Relaxed structures from a DFT study of interstitial F at the P core of the 30° Shockley partial in AlP (F-43m)

They can include metastable forms and reference structures, such as a clean host or a free molecule. Learned potentials proposed many of the starting structures, and made any amorphous part.

The defect in the dipole's cell (Al288FP288, charge -3), relaxed in r2SCAN:
577
Lattice="20.7067 -18.9869 0.9243 19.6401 18.9869 -0.847 0 0 15.4947" pbc="T T T"
P 12.077 9.091 -0.374
Al 14.327 9.866 -0.253
Al 27.756 9.923 -0.291
P 16.597 5.915 -0.21
P 23.329 5.922 -0.172
Al 18.837 6.701 -0.173
Al 25.558 6.722 -0.222
P 18.826 9.076 -0.182
P 25.534 9.092 -0.218
Al 21.066 9.872 -0.171
P 14.354 12.243 -0.223
Al 23.324 13.05 -0.154
P 21.083 12.244 -0.13
Al 16.605 13.028 -0.144
P 16.667 15.4 -0.051
P 23.382 15.42 -0.07
Al 18.922 16.204 -0.023
Al 25.948 -2.761 0.205
Al 12.454 -2.734 0.24
P 30.564 -3.473 0.356
Al 30.545 -5.871 0.451
Al 10.298 -5.824 0.469
P 10.217 -3.433 0.477
F 9.249 0.385 0.476
P 8.103 -6.707 0.598
Al 5.995 -2.755 0.724
Al 32.835 -2.725 0.796
P 6.219 -0.394 0.925
Al 3.99 0.396 0.938
P 39.789 -0.408 1.058
Al 37.581 0.394 1.108
P 33.003 -0.369 1.189
P 4.122 2.775 1.169
Al 6.401 3.541 1.252
P 6.431 5.928 1.329
Al 33.314 3.615 1.421
P 33.355 5.977 1.457
Al 8.692 6.688 1.479
Al 10.947 9.895 1.543
P 10.969 2.751 1.579
P 31.086 2.922 1.572
P 13.205 5.893 1.634
Al 28.887 6.777 1.602
P 28.872 9.134 1.623
Al 10.717 0.371 1.699
Al 13.225 3.496 1.712
P 26.677 5.933 1.707
Al 15.448 6.687 1.714
P 15.451 9.069 1.695
Al 24.415 9.877 1.729
P 29.003 -0.419 1.841
P 17.793 2.756 1.803
P 24.513 2.759 1.818
Al 20.024 3.542 1.821
Al 26.733 3.56 1.757
P 19.969 5.915 1.769
Al 22.202 6.707 1.764
P 22.181 9.078 1.762
Al 17.696 9.86 1.753
P 17.72 12.235 1.793
P 24.417 12.243 1.774
Al 19.965 13.034 1.814
P 15.7 -0.403 1.921
P 22.425 -0.408 1.946
Al 17.912 0.385 1.919
Al 24.646 0.389 1.923
P 20.024 15.406 1.902
Al 22.274 16.219 1.882
P 18.091 -16.217 2.136
Al 20.331 -15.423 2.101
P 20.33 -3.562 2.079
Al 15.816 -2.766 2.081
Al 22.562 -2.776 2.089
P 20.396 -13.047 2.171
Al 22.642 -12.26 2.179
Al 15.943 -12.236 2.226
P 15.947 -9.871 2.242
P 22.661 -9.883 2.198
Al 18.178 -9.085 2.198
Al 24.909 -9.105 2.239
P 18.156 -6.718 2.17
P 24.897 -6.727 2.205
Al 13.667 -5.92 2.236
Al 20.387 -5.931 2.156
P 13.606 -3.567 2.157
P 27.097 -3.56 2.18
Al 29.337 -2.734 2.222
Al 31.06 0.646 2.168
Al 27.141 -5.932 2.273
P 29.413 -9.902 2.369
Al 11.461 -9.059 2.354
P 11.435 -6.694 2.36
P 31.673 -6.696 2.419
Al 7.007 -5.931 2.564
Al 33.934 -5.94 2.628
Al 9.229 -2.698 2.606
P 7.024 -3.578 2.66
P 33.987 -3.566 2.718
Al 36.259 -2.784 2.816
P 2.798 -0.391 2.86
Al 0.577 0.396 2.922
P 36.461 -0.416 3.022
Al 7.219 0.351 2.99
Al 34.243 0.361 3.115
P 7.483 2.741 3.209
P 34.391 2.753 3.322
P 9.329 -0.479 3.402
P 9.804 5.864 3.448
Al 32.238 6.762 3.405
Al 9.779 3.452 3.471
Al 30.032 3.686 3.543
P 29.994 6.034 3.532
Al 12.052 6.672 3.547
P 12.067 9.071 3.501
Al 25.555 6.716 3.649
Al 14.316 9.859 3.621
Al 27.755 9.891 3.581
P 14.409 2.722 3.668
P 27.855 2.761 3.684
Al 16.635 3.529 3.723
Al 23.385 3.547 3.747
P 16.593 5.905 3.662
P 23.327 5.917 3.698
Al 18.832 6.694 3.7
P 18.819 9.068 3.692
P 25.529 9.081 3.654
Al 21.057 9.862 3.702
P 14.344 12.241 3.652
P 21.067 12.232 3.745
Al 16.596 13.026 3.731
Al 23.304 13.033 3.724
P 12.383 -0.432 3.788
Al 27.964 0.373 3.812
P 21.162 2.754 3.765
P 16.654 15.401 3.828
P 23.334 15.4 3.813
P 19.073 -0.405 3.862
P 25.743 -0.407 3.888
Al 14.562 0.336 3.867
Al 21.288 0.383 3.865
Al 18.909 16.206 3.85
P 21.439 -16.213 4.029
Al 23.698 -15.427 4.034
P 16.97 -3.564 4.017
P 23.703 -3.569 4.047
Al 19.189 -2.772 3.999
Al 16.976 -15.427 4.085
P 17.043 -13.05 4.148
P 23.759 -13.047 4.116
Al 19.279 -12.257 4.113
P 19.295 -9.883 4.132
Al 21.534 -9.096 4.131
P 21.518 -6.723 4.102
Al 17.026 -5.928 4.101
Al 23.759 -5.94 4.129
Al 25.94 -2.768 4.085
Al 12.529 -2.74 4.118
Al 26.016 -12.269 4.183
P 26.039 -9.883 4.193
Al 14.825 -9.085 4.185
P 14.803 -6.725 4.157
P 28.3 -6.7 4.235
P 30.574 -3.462 4.225
P 12.595 -9.869 4.263
Al 28.291 -9.093 4.286
Al 30.547 -5.865 4.324
Al 10.355 -5.979 4.363
P 10.354 -3.645 4.43
P 8.112 -6.745 4.475
Al 5.928 -2.775 4.621
Al 32.867 -2.753 4.658
Al 31.12 0.645 4.76
P 6.008 -0.411 4.866
P 39.772 -0.404 4.922
Al 3.837 0.405 4.864
Al 37.551 0.392 4.987
P 33.183 -0.43 5.08
P 4.081 2.778 5.061
Al 6.362 3.534 5.135
P 6.418 5.919 5.212
Al 33.335 3.62 5.281
P 33.36 5.98 5.324
P 10.951 2.623 5.436
Al 8.682 6.673 5.358
Al 10.941 9.889 5.415
P 31.126 2.901 5.457
P 13.191 5.861 5.503
Al 28.881 6.768 5.487
P 28.872 9.117 5.504
Al 11.036 0.207 5.643
Al 13.204 3.459 5.562
Al 26.723 3.556 5.608
P 19.969 5.912 5.641
P 26.671 5.927 5.578
Al 15.436 6.67 5.583
Al 22.202 6.7 5.637
P 15.441 9.054 5.566
P 22.173 9.067 5.635
Al 17.687 9.849 5.625
Al 24.407 9.857 5.602
P 24.398 12.218 5.647
P 29.177 -0.357 5.748
P 17.805 2.755 5.672
P 24.504 2.757 5.688
Al 20.031 3.541 5.694
P 17.71 12.224 5.665
Al 19.953 13.024 5.69
P 15.775 -0.417 5.793
P 22.405 -0.412 5.822
Al 17.964 0.386 5.795
Al 24.617 0.387 5.803
P 19.999 15.396 5.777
Al 22.24 16.209 5.768
P 18.079 -16.218 6.01
Al 20.321 -15.422 5.975
P 20.391 -13.046 6.045
P 18.154 -6.718 6.043
Al 20.385 -5.932 6.03
P 13.664 -3.602 6.029
P 20.327 -3.564 5.951
Al 15.86 -2.779 5.96
Al 22.556 -2.778 5.963
Al 22.639 -12.259 6.054
Al 15.946 -12.235 6.097
P 15.947 -9.871 6.115
P 22.659 -9.881 6.073
Al 18.177 -9.085 6.071
Al 24.909 -9.1 6.121
P 24.903 -6.719 6.083
Al 13.694 -5.954 6.111
Al 27.149 -5.918 6.149
P 27.119 -3.539 6.053
Al 29.365 -2.698 6.096
P 29.408 -9.914 6.246
Al 11.485 -9.143 6.232
P 11.493 -6.808 6.242
P 31.668 -6.701 6.292
Al 6.989 -5.981 6.431
Al 9.211 -2.914 6.404
Al 33.927 -5.942 6.509
P 6.975 -3.635 6.527
P 33.972 -3.567 6.612
Al 36.241 -2.778 6.697
P 2.715 -0.403 6.777
Al 0.522 0.4 6.81
P 36.421 -0.406 6.92
Al 7.066 0.363 6.856
Al 34.204 0.416 7.042
P 9.173 -0.62 7.076
P 7.486 2.72 7.078
P 34.389 2.789 7.208
Al 9.803 3.41 7.328
P 9.808 5.829 7.315
Al 32.243 6.732 7.289
Al 30.007 3.632 7.395
P 30 5.99 7.4
Al 12.051 6.664 7.414
P 12.063 9.064 7.371
P 14.418 2.732 7.527
P 16.596 5.908 7.532
Al 25.554 6.704 7.525
P 25.526 9.069 7.529
Al 14.314 9.85 7.493
Al 27.75 9.879 7.456
P 14.343 12.229 7.523
P 12.45 -0.454 7.624
Al 27.98 0.414 7.633
P 21.167 2.754 7.642
P 27.822 2.778 7.55
Al 16.648 3.533 7.587
Al 23.391 3.546 7.624
P 23.326 5.914 7.574
Al 18.835 6.695 7.571
P 18.817 9.068 7.565
Al 21.056 9.861 7.576
P 21.063 12.23 7.619
Al 16.593 13.019 7.604
Al 23.3 13.029 7.597
P 25.761 -0.399 7.739
Al 14.624 0.357 7.693
P 16.648 15.392 7.696
P 23.324 15.394 7.684
Al 18.898 16.2 7.728
P 19.087 -0.406 7.754
Al 21.297 0.384 7.752
P 21.42 -16.21 7.909
Al 23.678 -15.421 7.928
P 16.987 -3.569 7.907
P 23.705 -3.562 7.921
Al 19.202 -2.773 7.882
Al 16.979 -15.417 7.965
P 17.041 -13.041 8.026
P 23.75 -13.044 7.996
Al 19.277 -12.252 7.989
P 19.292 -9.877 8.008
Al 21.532 -9.092 8.006
P 14.814 -6.738 8.046
P 21.516 -6.718 7.977
Al 17.034 -5.934 7.984
Al 23.757 -5.935 8.003
Al 12.551 -2.798 7.957
Al 25.944 -2.761 7.953
Al 26.012 -12.284 8.073
P 26.036 -9.895 8.071
Al 14.828 -9.098 8.066
P 28.296 -6.707 8.109
P 30.563 -3.474 8.104
P 12.604 -9.903 8.161
Al 28.287 -9.101 8.161
Al 10.373 -6.082 8.197
Al 30.543 -5.872 8.199
P 10.407 -3.771 8.205
P 8.108 -6.761 8.345
Al 5.913 -2.767 8.494
Al 32.835 -2.725 8.543
P 5.98 -0.411 8.783
P 39.755 -0.411 8.808
Al 3.813 0.397 8.752
P 33.008 -0.369 8.935
Al 37.556 0.395 8.855
P 4.084 2.77 8.935
Al 6.386 3.484 9.033
P 6.425 5.883 9.092
Al 33.314 3.615 9.175
P 33.353 5.976 9.221
Al 8.686 6.655 9.227
P 11.029 2.689 9.32
P 31.085 2.921 9.322
Al 10.941 9.884 9.287
P 9.267 -0.622 9.372
Al 13.26 3.519 9.433
P 13.214 5.903 9.374
Al 28.886 6.76 9.352
P 15.45 9.07 9.441
P 28.875 9.111 9.374
P 17.802 2.758 9.545
Al 26.731 3.553 9.506
P 19.971 5.915 9.514
P 26.674 5.924 9.457
Al 15.458 6.692 9.457
Al 22.204 6.704 9.511
P 22.179 9.073 9.508
Al 17.694 9.858 9.5
Al 24.413 9.868 9.474
P 17.711 12.231 9.541
P 24.413 12.231 9.515
P 29.004 -0.419 9.591
Al 11.394 0.33 9.563
P 24.511 2.756 9.568
Al 20.03 3.544 9.566
Al 19.953 13.027 9.565
Al 22.236 16.209 9.641
P 15.752 -0.408 9.668
P 22.422 -0.407 9.705
Al 17.952 0.389 9.671
Al 24.643 0.387 9.676
P 19.995 15.396 9.652
P 20.33 -3.56 9.837
Al 15.86 -2.773 9.834
Al 22.561 -2.775 9.841
P 18.076 -16.216 9.886
Al 20.314 -15.417 9.855
P 20.387 -13.042 9.92
Al 22.633 -12.256 9.933
P 22.655 -9.88 9.947
P 18.154 -6.716 9.929
Al 20.386 -5.93 9.909
P 13.66 -3.591 9.904
P 27.095 -3.558 9.927
Al 31.063 0.645 9.917
Al 15.941 -12.237 9.979
P 15.944 -9.87 10.002
Al 18.175 -9.084 9.951
Al 24.904 -9.104 9.994
P 24.894 -6.726 9.955
Al 13.69 -5.951 9.985
Al 27.138 -5.93 10.021
Al 29.336 -2.734 9.97
P 29.409 -9.927 10.114
Al 11.485 -9.139 10.118
P 11.488 -6.801 10.131
Al 9.263 -2.905 10.076
P 31.669 -6.705 10.165
Al 7.003 -5.949 10.299
Al 33.929 -5.945 10.375
P 7.015 -3.597 10.383
P 33.981 -3.57 10.466
Al 36.253 -2.787 10.568
P 2.686 -0.407 10.654
Al 7.371 0.239 10.736
Al 0.504 0.402 10.692
P 36.456 -0.419 10.778
Al 34.24 0.36 10.869
P 7.569 2.652 10.947
P 34.387 2.752 11.077
Al 9.838 3.431 11.218
P 9.824 5.845 11.186
Al 32.238 6.766 11.177
P 12.07 9.076 11.246
Al 30.033 3.687 11.295
P 29.994 6.036 11.287
Al 12.062 6.68 11.29
Al 27.756 9.893 11.324
P 14.425 2.757 11.409
P 27.855 2.762 11.435
P 16.604 5.918 11.407
P 23.327 5.918 11.447
Al 18.842 6.701 11.446
Al 25.556 6.717 11.397
P 18.825 9.074 11.438
P 25.53 9.082 11.401
Al 14.32 9.862 11.368
Al 21.063 9.867 11.449
P 14.344 12.243 11.4
P 21.159 2.755 11.516
Al 16.657 3.544 11.466
Al 23.384 3.548 11.497
P 21.074 12.236 11.489
Al 16.596 13.027 11.482
Al 23.311 13.042 11.465
P 23.349 15.403 11.542
P 12.446 -0.429 11.564
P 19.06 -0.4 11.638
P 25.743 -0.406 11.639
Al 14.625 0.387 11.584
Al 21.281 0.386 11.626
Al 27.965 0.374 11.562
P 16.651 15.401 11.58
Al 18.907 16.205 11.608
P 21.42 -16.209 11.781
Al 16.97 -15.426 11.839
Al 23.683 -15.424 11.8
P 16.968 -3.555 11.793
P 23.703 -3.566 11.799
Al 12.531 -2.787 11.825
Al 19.19 -2.768 11.761
Al 25.94 -2.767 11.834
P 17.04 -13.049 11.902
P 23.752 -13.044 11.867
Al 19.276 -12.255 11.866
Al 26.016 -12.285 11.939
P 19.293 -9.881 11.885
P 26.039 -9.895 11.939
Al 14.823 -9.076 11.948
Al 21.532 -9.094 11.882
P 14.799 -6.713 11.934
P 21.517 -6.721 11.854
Al 17.024 -5.922 11.864
Al 23.757 -5.937 11.878
Al 28.288 -9.098 12.027
P 28.299 -6.704 11.978
P 10.353 -3.647 12.023
P 30.573 -3.464 11.973
P 12.595 -9.863 12.061
Al 10.357 -5.984 12.056
Al 30.546 -5.868 12.069
P 8.116 -6.742 12.21
Al 5.931 -2.704 12.348
Al 32.865 -2.755 12.407
Al 31.122 0.645 12.51
P 6.068 -0.382 12.624
Al 3.896 0.376 12.565
P 39.755 -0.406 12.705
P 33.183 -0.433 12.833
Al 37.541 0.391 12.752
P 4.106 2.762 12.789
Al 6.408 3.467 12.863
P 6.434 5.878 12.945
Al 33.334 3.622 13.037
P 9.099 -0.534 13.06
P 33.361 5.982 13.088
Al 8.685 6.677 13.086
P 11.019 2.7 13.213
P 31.126 2.901 13.208
P 13.218 5.91 13.25
Al 28.883 6.788 13.238
Al 10.944 9.892 13.16
Al 13.245 3.523 13.318
P 26.674 5.938 13.328
Al 15.46 6.696 13.331
P 15.456 9.075 13.314
P 28.871 9.143 13.256
Al 24.415 9.875 13.349
Al 11.221 0.305 13.442
P 17.795 2.76 13.426
P 24.505 2.762 13.437
Al 20.027 3.543 13.445
Al 26.724 3.565 13.357
P 19.971 5.915 13.391
Al 22.205 6.707 13.385
P 22.182 9.076 13.382
Al 17.701 9.863 13.373
P 17.724 12.236 13.413
P 24.415 12.238 13.387
Al 19.969 13.035 13.436
P 29.179 -0.356 13.496
P 20.028 15.405 13.524
Al 22.279 16.219 13.506
P 15.689 -0.391 13.583
P 22.404 -0.409 13.576
Al 17.913 0.389 13.561
Al 24.617 0.391 13.554
Al 20.318 -15.422 13.729
P 20.326 -3.561 13.708
Al 15.824 -2.758 13.719
Al 22.556 -2.775 13.715
P 18.076 -16.219 13.761
P 20.391 -13.045 13.795
Al 22.638 -12.258 13.805
P 22.661 -9.88 13.821
Al 18.178 -9.083 13.824
P 18.154 -6.715 13.799
P 24.905 -6.719 13.827
Al 20.385 -5.93 13.782
P 13.608 -3.547 13.805
P 27.121 -3.539 13.799
Al 29.366 -2.699 13.843
Al 15.947 -12.231 13.851
P 15.947 -9.866 13.872
Al 24.91 -9.098 13.863
Al 13.664 -5.91 13.87
Al 27.151 -5.918 13.893
Al 9.202 -2.721 13.901
P 29.41 -9.911 13.982
Al 11.462 -9.054 14.004
P 11.436 -6.688 14.029
P 31.669 -6.699 14.039
Al 7.003 -5.936 14.163
P 7.015 -3.593 14.227
Al 33.929 -5.94 14.258
P 33.974 -3.566 14.361
Al 36.244 -2.778 14.45
P 2.783 -0.397 14.516
Al 0.575 0.397 14.561
P 36.419 -0.408 14.682
Al 7.772 0.395 14.75
Al 34.204 0.413 14.795
P 7.563 2.778 14.825
P 34.393 2.785 14.958
Al 32.235 6.764 15.037
Al 9.831 3.521 15.086
Al 30.008 3.642 15.142
P 9.829 5.912 15.052
P 30 6.003 15.148
Al 12.074 6.699 15.167
P 14.403 2.758 15.291
P 27.824 2.784 15.297
Al 16.641 3.538 15.346
Al 27.983 0.418 15.379
P 21.164 2.757 15.391
Al 23.39 3.552 15.372
P 12.265 -0.389 15.5
P 19.063 -0.403 15.501
P 25.765 -0.398 15.484
Al 14.492 0.389 15.497
Al 21.281 0.386 15.499
P 21.442 -16.211 15.649
Al 19.185 -2.77 15.629
Al 16.982 -15.419 15.715
Al 23.705 -15.431 15.652
P 23.761 -13.049 15.737
Al 19.281 -12.253 15.739
P 21.521 -6.72 15.723
Al 17.021 -5.925 15.73
Al 23.762 -5.935 15.749
P 16.963 -3.559 15.654
P 23.709 -3.563 15.667
P 17.046 -13.043 15.774
Al 26.023 -12.283 15.792
P 19.298 -9.879 15.755
P 26.041 -9.894 15.807
Al 14.821 -9.077 15.813
Al 21.536 -9.093 15.753
P 14.795 -6.715 15.792
P 12.589 -9.859 15.91
Al 28.29 -9.097 15.901
P 28.299 -6.705 15.853
